Computed values

We ran r2SCAN on W-site Bi (Bi_W) in hexagonal WN (P-6m2) (1-in-18 replacement) and found that its density of states within about 0.4 eV of the Fermi level is 0.375 states/eV per atom.

We ran TM on neutral W on the Nb site (W_Nb) (site 3 of 3) in a sheet of Nb3WSe8 (36-atom simulation cell) and found that its density of states within about 0.4 eV of the Fermi level is 0.531 states/eV per atom.

We ran r2SCAN on neutral Cu on the In site (Cu_In) in ScCu9In2 (C2/m) (36-atom simulation cell) and found that its density of states within about 0.4 eV of the Fermi level is 0.457 states/eV per atom.

We ran rMS-RPBEl on a neutral vacancy on the Ga sublattice (V_Ga) (next to 3 Ru and 6 Sc) in ScRuGa (P-62m) (27-atom simulation cell) and found that its density of states within about 0.4 eV of the Fermi level is 0.527 states/eV per atom.

We ran PBEsol on CaMnRuSi2 (I-4m2) and found that its density of states within about 0.4 eV of the Fermi level is 0.522 states/eV per atom, its spin polarisation near the Fermi level is -7.28 % and its largest spin moment on one atom is 2.392 μB.

When ordered In0.5Ga0.5Sb (R3m) is calculated with BEEF-vdW, the density of states within about 0.4 eV of the Fermi level is 0.063 states/eV per atom.

We ran r2SCAN on Hf-site Zr (Zr_Hf) (site 2 of 2) in ordered Hf0.75Ti0.25N (Cmmm) (8.33% Zr-doped) and found that its density of states within about 0.4 eV of the Fermi level is 0.374 states/eV per atom.

When Hf5CdSi4 (P1) (close pair) is calculated with SCAN+rVV10, the density of states within about 0.4 eV of the Fermi level is 0.468 states/eV per atom.

When Ti2Zn5Si (Pbam) is calculated with r2SCAN, the density of states within about 0.4 eV of the Fermi level is 0.366 states/eV per atom, the shear modulus (Hill average) is 78.89 GPa, the Young's modulus (Hill average) is 194.3 GPa, the Poisson's ratio (Hill average) is 0.231, the longitudinal speed of sound in a polycrystal is 5.867 km/s and the transverse speed of sound in a polycrystal is 3.469 km/s.

When neutral Y on the Sc site (Y_Sc) in Y2Sc2Ge2N (I4/mmm) (35-atom simulation cell) is calculated with WC, the density of states within about 0.4 eV of the Fermi level is 0.616 states/eV per atom.

We ran PBEsol on TiNiCo6 (Fm-3m) and found that its density of states within about 0.4 eV of the Fermi level is 1.110 states/eV per atom, its spin polarisation near the Fermi level is -53.83 %, its shear modulus (Hill average) is 92.96 GPa, its Young's modulus (Hill average) is 244.5 GPa, its largest spin moment on one atom is 1.430 μB and its energy of mixing from TiCo3 and NiCo3 in the Pm-3m structure is 58.90 meV/atom.

When Fe-site W (W_Fe) (next to 4 Fe and 4 Si) in Fe3Si (Fm-3m) (1-in-24 replacement) is calculated with PBEsol, the density of states within about 0.4 eV of the Fermi level is 0.855 states/eV per atom, the spin polarisation near the Fermi level is 15.68 %, the net spin moment of the cell is 34.79 μB and the largest spin moment on one atom is 2.496 μB.

When La2Pt3AgGe4 (P-4m2) is calculated with PBEsol, the density of states within about 0.4 eV of the Fermi level is 0.469 states/eV per atom.

We ran r2SCAN+SOC on neutral Mg on the Ru site (Mg_Ru) in MgRuAs (Pnma) (24-atom simulation cell) and found that its density of states within about 0.4 eV of the Fermi level is 0.390 states/eV per atom.

We ran v2-sregTM on Co-site Mn (Mn_Co) (next to 5 Co and 8 Fe) in Fe6Co4PdNi (P4mm) (25% Mn-doped) and found that its density of states within about 0.4 eV of the Fermi level is 0.843 states/eV per atom, its spin polarisation near the Fermi level is -42.06 %, its net spin moment of the cell is 23.17 μB and its largest spin moment on one atom is 2.899 μB.

We ran PBEsol on O substituting for N (next to 2 Hf and 4 Ti) in HfTi3C2N2 (Pmmm) (25% O) and found that its density of states within about 0.4 eV of the Fermi level is 0.284 states/eV per atom.

We ran r2SCAN on LaFeSi2 (Cmcm) and found that its density of states within about 0.4 eV of the Fermi level is 0.544 states/eV per atom.

We ran r2SCAN on the neutral H interstitial (H_i) in Ag4SnBi (F-43m) (24-atom simulation cell) and found that its density of states within about 0.4 eV of the Fermi level is 0.312 states/eV per atom.

We ran r2SCAN on Fe-site Ga (Ga_Fe) (next to 4 Fe, 3 Ni and 5 Pt) in Fe5Pt4Ni4 (P-1) (1-in-10 replacement) and found that its density of states within about 0.4 eV of the Fermi level is 0.732 states/eV per atom, its spin polarisation near the Fermi level is -63.43 %, its net spin moment of the cell is 35.69 μB and its largest spin moment on one atom is 3.240 μB.

When Sn-site In (In_Sn) in HfTaSn2S8 (C2/m) (1-in-4 replacement) is calculated with HSE03, the density of states within about 0.4 eV of the Fermi level is 0.268 states/eV per atom.

We ran LDA on Se substituting for Te in Y4As3Te (Pmmm) (1 in 4) and found that its density of states within about 0.4 eV of the Fermi level is 0.246 states/eV per atom.

We ran PBEsol on a neutral vacancy on the Co sublattice (V_Co) in SrCo2Ga2 (I4/mmm) (25-atom simulation cell) and found that its density of states within about 0.4 eV of the Fermi level is 0.778 states/eV per atom.

We ran HISS on MnFe2Co2 (P3m1) and found that its density of states within about 0.4 eV of the Fermi level is 0.371 states/eV per atom, its spin polarisation near the Fermi level is -38.31 % and its largest spin moment on one atom is 4.251 μB.

We ran WC on PdPtSb2 (P-3m1) and found that its density of states within about 0.4 eV of the Fermi level is 0.509 states/eV per atom.

When In-site Ga (Ga_In) in Au6In (P4/mmm) (1-in-4 replacement) is calculated with WC (remark: doubtful), the density of states within about 0.4 eV of the Fermi level is 0.310 states/eV per atom.

We ran HSE06 on a neutral B interstitial in CaY2SnN (P4/mmm) (30-atom cell) and found that its density of states within about 0.4 eV of the Fermi level is 0.271 states/eV per atom.

We ran PBEsol on a neutral vacancy on the Zr sublattice (V_Zr) in ordered Hf0.5Zr0.5Ir2Zn (P4/mmm) (32-atom simulation cell) and found that its density of states within about 0.4 eV of the Fermi level is 0.334 states/eV per atom.

We ran PBEsol on a neutral Ca vacancy (next to 1 Ca, 3 La and 12 Zn) in Ca3LaZn8 (P3) (36-atom cell) and found that its density of states within about 0.4 eV of the Fermi level is 0.516 states/eV per atom.

When Mg-site Ga (Ga_Mg) in Ca2MgAg4Al3 (P-4m2) (1-in-4 replacement) is calculated with LDA, the density of states within about 0.4 eV of the Fermi level is 0.518 states/eV per atom.

When Ta4WTe10 (Cm) is calculated with r2SCAN+rVV10, the density of states within about 0.4 eV of the Fermi level is 0.569 states/eV per atom.

When a neutral Ga vacancy (next to 7 Ga, 2 Ni and 2 Sc) in Sc2CoNiGa10 (P4/mmm) (28-atom cell) is calculated with HSE06, the density of states within about 0.4 eV of the Fermi level is 0.262 states/eV per atom.

When Nb-site Ni (Ni_Nb) in 1T-NbSe2 (25% Ni-doped) is calculated with GFN1-xTB (tight binding), the density of states within about 0.4 eV of the Fermi level is 0.982 states/eV per atom.